Simulation summary

- cubic wolfram [Im-3m], substitutional La impurity (LaW), 1 out of 32: optB88-vdW (remark: doubtful: it includes the strain energy of another functional's geometry) substitution energy 3.99 eV
- spinel zinc gallium oxide [Fd-3m], Na substituting for Zn (NaZn), 1 out of 8: optB86b-vdW (remark: doubtful: it includes the strain energy of another functional's geometry) substitution energy 2.03 eV